Compound & Case & Method & Remark & Total-energy change on adsorption per H2O added to the pristine slab (negative if stabilizing) [eV] \\
\hline
free-standing (101) slab of tetragonal (P42/nmc) Hf0.5Zr0.5O2 with 5 cation layers & 3.6 x 3.6 x 5.2 Å reference cell for hkl, interleaved Hf and Zr planes, top and bottom surfaces each with 5 H2O adsorbed per 45 Å² cell & one-shot HSE06 on r²SCAN+rVV10 orbitals and geometries & the same calculation in r2SCAN+rVV10 missed its lab check; the bare film is only metastable; it may have no barrier to the lower form; only metastable & -0.877 \\